Cd2HgSSe2 (Imm2), (100) surface, 6.4 Å film; DFT (r2SCAN); conduction band minimum below the vacuum level: 4.26 eV
2H-WSSe (P6_3mc), two-dimensional crystal, 2 layers thick; DFT (LDA) (remark: doubtful); conduction band minimum below the vacuum level: 3.56 eV